Task: estimate the LAK ΔSCF on r²SCAN geometries result for an O atom (neighbours Ga at 1.87 Å (which has 4 O), Ga at 1.93 Å (5 O), In at 2.09 Å (5 O); 2.91 Å from the defect) at an O vacancy holding one H (charge +1; as H on metal; the missing O was bonded to 2 In and 1 Ga; nearest metals Ga at 1.8 Å, In at 2.2 Å, In at 3.0 Å, Ga at 3.7 Å and Ga at 3.7 Å) in InGaZnO4 in the amorphous phase (remark: not checked against measurements; a learned potential made the glass; without the cell's charged background, about 0.2 eV higher per unit of positive charge).
Answer: O 1s BE shift vs. mean O BE of the defect-free film 0.15 eV

Q: What does RPBE give for Ti occupying an Al site at the coincidence-site-lattice Σ5 (310)[001] symmetric tilt boundary in θ-CuAl2 (one segregated atom for every 0.91 nm² of boundary) (remark: not checked against measurements)?
A: The E_seg,min (from a substitutional site in bulk CuAl2, negative if bound) is -0.41 eV.

Task: estimate the r²SCAN+rVV10 result for wurtzite Al0.75Sc0.25N with Gd on 16.7% of the cation sites (stress-free, one quasi-random Al28Sc12Gd8N48 cell) (remark: this method missed its lab check).
Answer: ε∞ perpendicular to c 5.37 and ε∞,∥ 5.53

Q: What does DFT (r2SCAN) give for a Zn atom (bonded to 4 O; 3.81 Å from the defect) at an O vacancy (charge 0; the missing O was bonded to 1 Ga and 2 Zn; nearest metals Ga at 1.5 Å, Zn at 1.6 Å, Zn at 2.6 Å, Ga at 2.9 Å and Zn at 3.7 Å) in amorphous In-Ga-Zn oxide (In:Ga:Zn = 1:3:6) (remark: such values missed their lab check; a learned potential made the glass; includes a lasting rearrangement of the glass)?
A: The C_Q (e²qQ/h) of ⁶⁷Zn is 16.9 MHz and the quadrupole asymmetry parameter η is 0.49.

Q: What does r²SCAN+rVV10 give for O-deficient Sn-doped monoclinic ZrO2 (P21/c), 3.12% of cations replaced by Sn and 3.12% of O sites vacant without charge compensation (fully relaxed Zr31SnO62 supercell, one special quasi-random structure)?
A: The effective coordination of Sn atoms is 2.2, the mean bond length of tin atoms is 2.289 angstrom, the effective coordination of Zr atoms is 6.6, the mean bond length of zirconium atoms is 2.138 angstrom, the effective coordination of O atoms is 3.4 and the mean bond length of oxygen atoms is 2.140 angstrom.

Q: What does transition-state theory on optB88-vdW//r²SCAN+rVV10 give for the reaction Mo(NtBu)2(NMe2)2 → Mo(NtBu)(NMe2)2* + NtBu* (Mo(NtBu)2(NMe2)2 = bis(tert-butylimido)bis(dimethylamido)molybdenum) at a full inhibitor layer of ethanol (bound by EtOH → C2H5O* + ½ H2; 5.9 per nm²) on bare (110) face of molybdenum (supercell area 1.54 nm², p_gas = 10 Pa) (remark: not checked against measurements; a structure isn't fully relaxed; from a constrained structure, not a true saddle; the inhibitors move aside, over an unknown barrier; with estimated vibrations)?
A: The log10(k/s⁻¹) from the adsorbed state at 250 °C is -36.7.

Task: estimate the r²SCAN-D4/SMD//B3LYP-D4 result for the reaction SiH(SiH3)(OH)-SiH3 + OH⁻ (Si-Si cleavage, aqueous, Si cluster model) (associative pathway, 3 additional explicit waters, etchant concentration 1 mol/L) (remark: this method missed its lab check).
Answer: reactant-complex free energy at 25 °C, referenced to the free reactants -19.3 kJ mol⁻¹, Gibbs free energy of the first transition state (Si-O bond formation) relative to the separated reactants at 25 °C 34.4 kJ mol⁻¹, G(first intermediate, adduct) − G(separated reactants) at 25 °C 17.8 kJ mol⁻¹, Gibbs free energy ΔG at 25 °C of the second transition state, in which the Si–Si bond breaks, referenced to infinitely separated reactants 24.5 kJ mol⁻¹, Gibbs energy of the 2nd intermediate with respect to the infinitely separated reactants at 25 °C (bond ruptured, new group attached to the centre) -4.9 kJ mol⁻¹ and ΔG‡ for H transfer via TS3 measured from the separated reactants at 25 °C -9.8 kJ mol⁻¹

Q: What does ωB97M-V//ωB97X-D3(BJ) give for the reaction Ir(SiH3)(CO)4(g) → Ir(CO)4(g) + SiH3(g) (remark: not checked against measurements)?
A: The 0 K bond dissociation energy is 3.02 eV.

Q: What does scalar-relativistic Hartree-Fock give for a pair of neutral Si and Ba atoms in vacuum (lowest electronic state found, unrestricted calculation) (remark: unlike r2SCAN's)?
A: The number of excess majority-spin electrons at a distance of 0.35 Å is 4, the number of excess majority-spin electrons at a distance of 0.6 Å is 4 and the number of excess majority-spin electrons at a distance of 2.4 Å is 4.

Q: What does r²SCAN+rVV10 give for a free-standing rock-salt (Fm-3m) ZnO(100) slab with 5 cation layers (clean slab) (remark: not checked against measurements)?
A: The avg. cation Bader charge, cation layer no. 1 from surface, avg. of both faces is 1.30 e, the avg. cation Bader charge, cation layer no. 2 from surface, avg. of both faces is 1.31 e and the avg. cation Bader charge, cation layer no. 3 from surface, avg. of both faces is 1.32 e.

Q: What does HSE06-D3(BJ)//r²SCAN+rVV10 give for the ligand transfer F* + HI → I* + HF, which hands I to a top Hf atom (originally bonded to 5 F and 1 O) on F-covered amorphous HfO2 (6.7 F atoms/nm²) (1.19 nm² supercell) (remark: not checked against measurements; one patch of a glass that a learned potential made; the surface is metastable, as it has a lower form)?
A: The reactant adsorption energy before reaction (negative means binding) is -0.72 eV and the E_rxn, isolated reactants to isolated products is -0.02 eV.

Task: estimate the DFT-PBEsol result for the band of the antisymmetric Si-H stretch of SiH2 bonded to I and O (one mode per cell) at the reacting site before the step O-SiH2I* + H2O → O-SiH2(OH)* + HI (earlier: SiH2I2 binds at O-H and loses I as HI) on hydroxylated (101) face of α-cristobalite SiO2 with 4.9 OH nm⁻² present as single silanols (1.6 nm² surface cell).
Answer: average length of the bonds undergoing the stretching vibration 1.488 angstrom

Q: What does r²SCAN+rVV10 give for SiMe(NMe2)3 adsorbed on hydroxylated α-Al2O3(0001), with 15.3 bridging OH per nm² (coverage 0.73 per nm², intact)?
A: The length of the shortest O-H···N H-bond, measured from the surface H atom to the acceptor is 2.15 angstrom, the maximum change in Si–N bond length upon adsorption is 0.029 angstrom and the maximum change in C–N bond length upon adsorption is 0.017 angstrom.

Q: What does DFT (r2SCAN) give for an O atom (bonded to 4 In at 2.14 to 2.22 Å) in amorphous InGaZnO_x (In/Ga/Zn molar ratio 3/1/2) (no defects, quench #7) (remark: such values missed their lab check; a learned potential made the glass)?
A: The ¹⁷O quadrupole coupling C_Q (eQV_zz/h) is -2.05 MHz and the quadrupole asymmetry parameter η is 0.79.

Task: estimate the harmonic transition-state theory on RPBE//rev-vdW-DF2 result for the reaction Rh(EtCp)(CO)2* → Rh(cyclo[C(CHCH3)CHCHCHCH])(CO)2* + H* on Rh(111) (remark: a ligand is bound by another atom than usual; it probably has a faster way to split).
Answer: log10 of the reverse rate coefficient in s⁻¹ per surface site at 300 °C, for unit coverages of the reacting species 7.4

Task: estimate the r²SCAN+rVV10 result for a freestanding HfO2 membrane with (001) faces and 6 cation layers, derived from the polar oIII polymorph (Pca2_1) (1×2 slab, polar direction c, coverage of 2 OH⁻ (positive face) and 2 H⁺ (negative face) per 52 Å² cell, 1 substitutional Zr per cell on the Hf sublattice in the positive face's first cation plane) (remark: not checked against measurements).
Answer: average effective coordination number of Zr 4.5, ⟨d_bond⟩ of Zr 2.030 angstrom, average atoms-in-molecules (AIM) charge on zirconium 2.59 e and average change in bond vectors far from the dopants 0.00 angstrom

Q: What does DFT (LDA) give for Pca2₁ HfO2 with 6.25% Ti on the cation sites ((001) film, +1% biaxial strain, one Hf30Ti2O64 SQS) (remark: not checked against measurements)?
A: The cell parameter a is 5.222 angstrom, the unit-cell parameter b is 5.008 angstrom and the unit-cell parameter c is 4.951 angstrom.

Q: What does r²SCAN+rVV10 give for HCl adsorbed on bare bixbyite-structured Y2O3(111) (associative (non-dissociative) adsorption at 0.52 nm⁻²) (remark: not checked against measurements; at best metastable, as a reacted form is lower in r2SCAN+rVV10)?
A: The E_ads (negative for stable adsorption) is -0.44 eV.

Q: What does HSE06 (relaxed in HSE06) give for interstitial chlorine in amorphous indium gallium zinc oxide (In:Ga:Zn = 4:1:1) (at a site where it rests at charge -1 as a chloride ion, with Cl bonded to In at 2.61 Å, In at 2.65 Å, In at 2.91 Å, In at 2.92 Å, Fermi level at the conduction band minimum, against ½Cl2) (remark: a learned potential made the glass; not checked against measurements; one site in one model; includes a lasting rearrangement of the glass)?
A: The charged-state formation energy (q = -1) is -0.11 eV.

Task: estimate the HSE06 on r²SCAN geometries result for an O atom (bonded to 1 In, 1 Ga and 2 Zn at 1.89 to 2.52 Å) in amorphous InGaZnO_x (In/Ga/Zn molar ratio 2/1/3) (no defects, quench #1) (remark: such values missed their lab check; a learned potential made the glass; the sign means little, as η is near 1).
Answer: ¹⁷O quadrupole coupling C_Q (eQV_zz/h) 3.47 MHz

Task: estimate the r²SCAN + Boltzmann transport with a constant mean free path result for BaPt2 (Fd-3m) (r2SCAN structure) (remark: this method missed its lab check; the mean Hall coefficient's sign depends on the scattering that is assumed).
Answer: 295 K ordinary Hall coeff. (low field, − for electrons, + for holes) -4.30 ×10⁻¹⁰ m³/C

Task: estimate the RPBE//rev-vdW-DF2 result for the reaction Ru(C2H5)Cl3* → Ru(C2H4)Cl3* + H* on Ru(0001) (remark: this method puts whole depositions too far uphill).
Answer: reaction energy relative to isolated adsorbed species, without coadsorbate interactions -0.12 eV

Task: estimate the DD-RSH-CAM result for a substitutional Pt atom (Pt_C) in carbon (Fd-3m).
Answer: highest stable defect charge state 2 e

Task: estimate the r²SCAN+rVV10 result for the reaction Si-C + H2 → Si-H + H-C of one molecule with one Si-C bond in amorphous SiOCN with 11% H (modelled as Si40O40N18C10H14) (at one 1.83 Å bond picked as typical, with the attacked Si bonded to 1 O, 1 N and 2 C, and the leaving C to 4 Si at angles of 105°, 107° and 117° to the bond) (remark: this method missed its lab check on reaction energies; the glass is a bond-switching model).
Answer: net reaction energy E_rxn (reference: molecule in vacuum and empty glass matrix, negative values favorable) 0.69 eV